DFT results

| crystal | space group | theory | result |
|---|---|---|---|
| CuGa3P2S2 | Pmc21, no. 26 | HSE | calculated minimum direct energy gap 2.04 eV; crystallographic density Dx 4.20 g/cm3; energy above the convex hull of competing phases 15 meV per atom |
| WTeS | Pnnm, no. 58 | r2SCAN+rVV10 | calculated minimum direct energy gap 1.12 eV |